Computed values

When Ge3Se2O4 (C2) is calculated with WC, the electron band mass is 0.28 m0.
We ran GFN1-xTB (tight binding) on WMoSSe3 (Pmn2_1) (ε_biax = +0.5% in the (010) plane) and found that its electron band mass is 0.80 m0.
When Zn2Sn2P3As (C2) (ε_biax = -1% in the (010) plane) is calculated with PBEsol+U, the electron band mass is 0.07 m0.
When cubic SrF2 (Fm-3m) (+0.8% biaxial strain in the (110) plane) is calculated with DFT (PBEsol), the electron band mass is 0.51 m0.
When CdZnC4N4S4 (I-4) (+1.2% [001] uniaxial strain) is calculated with DFT (PBEsol), the electron band mass is 2.51 m0.
We ran optB88-vdW on Sr2HfPbO6 (Fm-3m) (at 3 gigapascals) (remark: doubtful) and found that its electron band mass is 0.34 m0.
When α-quartz silica (P3_221) (+1% [0001] uniaxial strain) is calculated with DFT (PBE), the electron band mass is 0.51 m0. In experiments on SiO2 (amorphous), the electron mass is 0.5 m_e (film, tunnelling effective mass, thermally grown thin oxide, Fowler-Nordheim tunnelling).
When RbAlO2 (rubidium aluminate) (Fd-3m) is calculated with DFT (PBEsol), the electron band mass is 0.38 m0.
We ran DFT (PBEsol) on LiFeMn2O6 (R3) (remark: doubtful) and found that its electron band mass is 3.22 m0.
When Sr2TiSnO6 (I4/m) (lattice fixed to that of Sr2HfSnO6) is calculated with DFT (PBE), the electron band mass is 0.52 m0.
When Cu2GaScSe4 (I-4) is calculated with DFT (PBE), the electron band mass is 0.77 m0.
We ran DFT (PBE) on KLaSn2O6 (P4/mmm) and found that its electron band mass is 0.19 m0.
When K3BaSe2I (P4/mmm) is calculated with DFT (LDA), the electron band mass is 0.31 m0.
We ran WC on Zn5Se2Te3 (Cm) and found that its electron band mass is 0.09 m0.
When tetragonal strontium magnesium tungstate (-0.5% [001] uniaxial strain) is calculated with DFT (LDA), the electron band mass is 1.10 m0.
We ran DFT (r2SCAN) on a free-standing 2D crystal of WSSe and found that its electron band mass is 0.31 m0.
We ran DFT (PBEsol) on ZnGeN2 (R-3m) and found that its electron band mass is 0.43 m0.
We ran r²SCAN+D3(BJ) on SnGeSi2O8 (P3) and found that its electron band mass is 0.59 m0.
When TiGeSi2O8 (Immm) (ε_biax = +2% in the (100) plane) is calculated with DFT (r2SCAN) (remark: doubtful), the electron band mass is 1.13 m0.
We ran WC on SrAl2ZrO6 (R32) and found that its electron band mass is 1.65 m0.
When Ba2HfZrO6 (P4/mmm) is calculated with DFT (PBEsol), the electron band mass is 0.47 m0.
We ran vdW-DF2 on Sr2BiTaO6 (Pmm2) (at 6 GPa) (remark: doubtful) and found that its electron band mass is 1.62 m0.
We ran PBE+D3(BJ) on BaO (barium oxide) (P4/nmm) and found that its electron band mass is 0.44 m0. Experiment gives BaO (phase not stated) an electron mass of 0.59 m_e (600 K, Hall mobility).
When FeO4 (C2/c) (lattice fixed to that of RuO4) is calculated with rev-vdW-DF2, the electron band mass is 2.23 m0.
We ran DFT (PBEsol) on GaAl2N3 (Immm) (-0.8% [100] uniaxial strain) and found that its electron band mass is 0.38 m0.
When Sr2HfSnO6 (P4/mmm) is calculated with DFT (PBEsol), the electron band mass is 0.32 m0.
When Y2GaBN4 (P3m1) (at 3 gigapascals) is calculated with DFT (PBE), the electron band mass is 0.16 m0.
We ran SCAN on PbSrZr2O6 (P4/mmm) (lattice fixed to that of PbSrTi2O6) (remark: doubtful) and found that its electron band mass is 0.85 m0.
When YSc2GaN4 (I4/mmm) is calculated with DFT (PBEsol), the electron band mass is 0.28 m0.
We ran DFT (PBE) on Ge2HfN4 (Pm) ((010) biaxial strain, ε∥ = +4.5%, ε⊥ = 0) and found that its electron band mass is 0.25 m0.
We ran DFT (PBEsol) on K2ZnF2Cl2 (I4/mmm) and found that its electron band mass is 0.51 m0.
When WMo3S8 (Imm2) is calculated with DFT (PBE) (remark: doubtful), the electron band mass is 0.59 m0.